[ωB97M-V//PBE0-D3(BJ)] gas-phase reaction TiCp2F2 → TiCp2F + F: bond dissociation enthalpy (BDE) at 298 K = 439.7 kJ mol⁻¹, Gibbs free energy change of the reaction at 298 K and 1 bar = 394 kJ mol⁻¹, Gibbs free energy change of the reaction at 500 K and 1 bar = 363 kJ mol⁻¹, Gibbs free energy change of the reaction at 700 K and 1 bar = 332 kJ mol⁻¹
[r²SCAN+rVV10] non-crystalline GeO₂, reaction Ge-O + HF → Ge-F + H-O of one molecule with one Ge-O bond, single typical site: bond length 1.75 Å, Ge under attack with 4 O neighbors, departing O with 2 Ge neighbors and a bond angle of 132° (remark: this method missed its lab check on reaction energies; a learned potential made the glass; the attacked bond doesn't fully break): ΔGr (T = 25 °C, pi = 1 bar for every gas) = 0.25 eV, ΔGr (T = 400 °C, pi = 1 bar for every gas) = 0.85 eV, ΔGr (T = 900 °C, pi = 1 bar for every gas) = 1.62 eV
[r²SCAN+rVV10] ytterbium-doped tetragonal Hf₀.₅Zr₀.₅O₂ (space group P42/nmc) with Yb on 6.25% of its cation sites and compensating vacancies on 1.56% of its O sites, 0 GPa, Hf₁₅Zr₁₅Yb₂O₆₃ quasirandom supercell, single configuration: volume per cation site = 33.30 Å^3
[DFT-r2SCAN] underdense amorphous InGaZnO₄ of density 5.24 g/cm³, 12 O atoms (those within 4 Å of the defect) at an O vacancy (charge 0; the missing O was bonded to 2 Ga and 2 Zn; nearest metals Ga at 1.5 Å, Ga at 1.6 Å, Zn at 2.5 Å, Zn at 3.3 Å and Zn at 3.6 Å) (remark: not checked against measurements; a learned potential made the glass): mean initial-state chemical shift in O 1s binding energy with respect to the same sites in the defect-free host = -0.19 eV
[HSE06 (partly with r²SCAN force constants) + T-matrix and Boltzmann transport] MgO, Pt(Mg), neutral charge state, spin moment 2 μB, defect density 1×10²⁰ cm⁻³ (remark: the same calculation in r2SCAN missed its lab check; leaves out scattering by the defect's spin or reorientation): mean phonon-defect scattering rate τ⁻¹ at a frequency of 2 THz = 9.5 ns⁻¹, mean phonon-defect scattering rate τ⁻¹ at a frequency of 3 THz = 280 ns⁻¹, mean phonon-defect scattering rate τ⁻¹ at a frequency of 4 THz = 280 ns⁻¹, mean phonon-defect scattering rate τ⁻¹ at a frequency of 6 THz = 60 ns⁻¹, mean phonon-defect scattering rate τ⁻¹ at a frequency of 8 THz = 47 ns⁻¹, mean phonon-defect scattering rate τ⁻¹ at a frequency of 12 THz = 130 ns⁻¹
[r²SCAN molecular dynamics] Cl-covered Si₀.₅Ge₀.₅(100)(2×1) (two Cl per dimer, one on each atom), one impact of a neutral 25 eV Ar atom, incident along the normal, on a line that passes 1.58 Å from Cl 1.9 Å above the top and 1.82 Å from Si 2.5 Å below the top, slab at 0 K, at the moment of the greatest force on the projectile (remark: one trajectory, not a mean): force experienced by the projectile = 12.3 eV/Å, instantaneous distance of the projectile from the nearest chlorine atom = 1.95 Å, vertical distance of the projectile below the host's top atom (negative above it) = -2.75 Å
[transition-state theory on ωB97M-V//r²SCAN+rVV10] amorphous Si₃N₄ with surface densities of 4.3 NH₂ and 4.3 NH per nm², reaction Ru(PhEt)(Et-chd) → Ru(PhEt)* + Et-chd (Ru(PhEt)(Et-chd) = (1-ethyl-1,4-cyclohexadiene)(ethylbenzene)ruthenium) at a full inhibitor layer of acetic acid (bound by AcOH + NH2* → C2H3O2* + NH3; 4.3 per nm²), supercell area 1.16 nm², p_gas = 10 Pa (remark: not checked against measurements; a spectator ligand has slipped on or left its metal; crowded by its periodic images; from a constrained structure, not a true saddle; its edge-sharing tetrahedra may be unusually reactive; one patch of a glass that a learned potential made; the products lie above the transition state; the separated products may be too high; the slab has a lower form; with estimated vibrations): log10 of the site-normalised net rate (s⁻¹) at 150 °C, parallel reactions not considered = -18.8, log10 of the site-normalised net rate (s⁻¹) at 250 °C, parallel reactions not considered = -15.1, log10 of the site-normalised net rate (s⁻¹) at 350 °C, parallel reactions not considered = -12.5
[DFT-r2SCAN] Zr at the Σ5 (001) twist GB in fcc Cu, one solute per 0.64 nm² of boundary area (remark: this method missed its lab check): solute segregation energy to the lowest-energy site from a substitutional site in bulk Cu (negative if bound) = -0.86 eV
[ωB97M-V without VV10//ωB97X-D3(BJ)] gaseous AlH3(NHMe2), name: (dimethylamine)trihydridoaluminium: dipole moment μ = 5.40 D
[ωB97M-V//ωB97X-D3(BJ)] gaseous RhF5I (remark: spin-contaminated; a ground state's spin is unsure): ground-state spin multiplicity (2S+1) = 2
[rev-vdW-DF2] HfCl₃/HfSi(210) (Si termination, lattice parameters b < c < a): ZPE change on adsorption = 0.03 eV, net Bader charge of the adsorbate = -0.12 e, Δφ on adsorption at 1.07 nm² per adsorbate = 0.22 eV, highest harmonic vibrational frequency of the adsorbate = 348 cm-1
[PBEsol on r²SCAN geometries] Ru interstitial in a-Ru₅₀Ti₅₀, initial guess: largest voids, structure relaxed, mean across sites (remark: the same calculation in r2SCAN missed its lab check; a learned potential made the glass; some hops don't start from their lowest state; the glass settled further at some sites; some hops end in hardly any well; single hops understate the barrier to diffusion): single-hop diffusion barrier, easiest hop = 1.02 eV
[RPBE//rev-vdW-DF2] adsorbed MoO₂ on β-phase Mo₂N(001) with a mixed Mo–N termination (remark: the same calculation in rev-vdW-DF2 missed its lab check on binding energies): Gibbs adsorption energy within the harmonic approximation at 200 °C and 10 Pa = -3.48 eV, Gibbs adsorption energy within the harmonic approximation at 300 °C and 10 Pa = -3.19 eV, Gibbs adsorption energy within the harmonic approximation at 400 °C and 10 Pa = -2.90 eV
[CCSD(T)//ωB97X-D3(BJ)] gas-phase electron-impact dissociative ionization AlFBr + e⁻ → Br⁺ + AlF + 2e⁻ (remark: not checked against measurements): thermodynamic threshold (T = 0 K) = 13.84 eV
[transition-state theory on r²SCAN+rVV10] amorphous Al2O3 with 7.2 OH per nm², MoF6 adsorbed on a full inhibitor layer of butylphosphonic acid (bound by BuPO3H2 + OH* → PC4H10O3* + H2O; 5.4 per nm²), less one molecule per cell,, 1.11 nm² cell (remark: not checked against measurements; one patch of a glass that a learned potential made; the reference layer relaxed to a lower form; the slab has a lower form; with estimated vibrations): activation energy for molecular desorption from the Arrhenius equation at 400 °C = 0.83 eV, log10 of the desorption prefactor of the molecularly adsorbed species in s⁻¹ at 400 °C = 15.3, log10 of the rate constant for non-dissociative desorption in s⁻¹ at 250 °C = 7.3, log10 of the rate constant for non-dissociative desorption in s⁻¹ at 400 °C = 9.1, log10 of the rate constant for non-dissociative desorption in s⁻¹ at 550 °C = 10.2
[DFT-r2SCAN] CaF2-type CoSi₂, Ga(Co)-V(Co), at the global minimum of its migration energy profile (remark: not checked against measurements): P_min, lowest principal value of the elastic dipole tensor Pij (P > 0 for expansion) = 5.3 eV, intermediate principal elastic dipole component (sign convention: positive = expansive) = 7.8 eV, maximum eigenvalue of the elastic dipole tensor Pij (positive = expansive) = 7.8 eV
[harmonic transition-state theory on optB88-vdW//rev-vdW-DF2] reaction Rh(acac)(cod)* → Rh(cyclo[CH2CH2CHCHCH2CHCHCH])(acac)* + H* on Rh(111) precovered with 5.7 NH per nm², 1.57 nm² cell, acac: acetylacetonate, cod: 1,5-cyclooctadiene (remark: the same calculation in rev-vdW-DF2 missed its lab check on clean surfaces' barriers; may be too fast, as any rise to the separated fragments isn't counted): log10 kf(200 °C) in s⁻¹ = -7.4, log10 kf(300 °C) in s⁻¹ = -4.2, log10 kf(400 °C) in s⁻¹ = -2.0, log10 of the probability of reaction per impinging gas molecule at 300 °C, provided the layer does not block it = -9.3
[transition-state theory on rev-vdW-DF2//r²SCAN+rVV10 (no better than guessing on published processes)] clean Mo(110) vs. amorphous SiO₂ with 4.1 OH/nm², initial uptake of MoCl5 after the inhibitor acetone (100 Pa; a layer with a one-molecule gap in each cell wherever it stays), at 10 Pa precursor (remark: this method missed its lab check on sticking probabilities; first steps on ideal surfaces, not a film's selectivity; one patch of a glass that a learned potential made; the slab has a lower form; this approach missed its lab check on selectivity; uptake on Mo(110) is rough; uptake on SiO2 may be too low): log10 of the uptake rate ratio of Mo(110) to SiO₂ at 250 °C = 2.0, log10 of the uptake rate ratio of Mo(110) to SiO₂ at 400 °C = 2.5, log10 of the uptake rate ratio of Mo(110) to SiO₂ at 550 °C = 2.8
[r²SCAN ΔSCF on r²SCAN+rVV10 geometries] amino-functionalized (001) facet of monoclinic-phase HfO₂, carrying 3.8 NH₂ bridges and 3.8 OH bridges per nm², C atom (bonded to 2 C and N) of intact adsorbed aniline, adsorption density 0.95 nm⁻² (remark: not checked against measurements; the surface is metastable, as it has a lower form): C 1s core-electron binding energy shift (ΔCEBE) relative to C bonded to N and 2 C in an isolated aniline molecule = -0.70 eV, initial-state part of the C 1s shift (relative to C bonded to N and 2 C in gaseous aniline) = 0.45 eV, final-state (screening) part of the C 1s shift (relative to C bonded to N and 2 C in gaseous aniline) = -1.15 eV
[HSE06 + transition-state theory with a kT/h prefactor] a-Al₂O₃/a-InGa₃Zn₂O₈ interface with a nearby oxygen vacancy, 0.8 Å into the amorphous InGa3Zn2O8 from interface 2, total charge +2, reaction: H in the O vacancy + H on a nearby anion → the vacancy + H2 (remark: one path at one site in one model; not checked against measurements): log10 of the reverse-reaction rate per second with zero-point vibrational energy correction, 125 °C = -2.0, log10 of the reverse-reaction rate per second with zero-point vibrational energy correction, 400 °C = 4.3
[RPBE + transition-state theory with r²SCAN vibrations] vacancy on the Al sublattice at the Al/Li-terminated (111) facet of L1_2-type Al₃Li, topmost atoms moved to the most favorable positions found, as-cut periodicity retained (remark: the same calculation in r2SCAN missed its lab check on pure metals' adatoms; its lowest form is Al vacancy plus Li on Al's site plus Al on Li's site; a lower form of the defect may exist; this form of the face wouldn't be stable in equilibrium): log10 of the defect diffusion coefficient in cm²/s at 300 °C perpendicular to [101̄] = -7.0, base-10 logarithm of the surface mass-transport coefficient δD in cm³ s⁻¹ across [101̄] at 100 °C, stoichiometric material = -21.9, base-10 logarithm of the surface mass-transport coefficient δD in cm³ s⁻¹ across [101̄] at 300 °C, stoichiometric material = -17.7, base-10 logarithm of the surface mass-transport coefficient δD in cm³ s⁻¹ across [101̄] at 400 °C, stoichiometric material = -16.5
[r²SCAN+rVV10] Fe lattice-matched in-plane to an Rh(111) substrate, 3 ML (remark: the slab's magnetism may be an artefact): electron work function = 4.67 eV, min. distance, first deposited layer to substrate rhodium atoms = 2.56 Å, Bader partial charge per atom in the first layer = 0.26 e, abs(μ_spin) per atom (Hirshfeld, top layer) = 2.99 Bohr magnetons, surface d-band center vs. EF, top layer = -1.22 eV
[r²SCAN+rVV10] free-standing (011) slab of polar orthorhombic (Pca21) Hf₀.₅Zr₀.₅O₂ with 8 cation layers, polar axis along c, alternating Hf and Zr planes, 1 NH₂⁻ adsorbed on the positive surface and 1 H⁺ on the negative surface per 37 Å² cell (remark: not checked against measurements): average cation–NH₂ bond length for 1-fold coordinated NH₂ on the positive polar surface = 2.03 Å, mean Bader charge on NH₂ bonded to 1 cation at the positive polar face = -0.59 e, avg. O bond length (O CN = 2, positive polar face) = 1.98 Å, ⟨q_Bader⟩ of O_2c at the positive polar surface = -1.25 e, avg. O bond length (O CN = 3, positive polar face) = 2.10 Å, ⟨q_Bader⟩ of O_3c at the positive polar surface = -1.30 e
[ωB97M-V//r²SCAN+rVV10] alpha-AlF₃ (011̄2), 5-fold coordinated site, reaction Al(C2H5)* + F* + C2H6(g) → Al(C2H5)2* + HF(g) at a top Al atom (originally bonded to 5 F), simulation cell with a 1.92 nm² cross-section parallel to the surface (remark: not checked against measurements; a state may be metastable): reaction energy for uptake of the ligand = 3.92 eV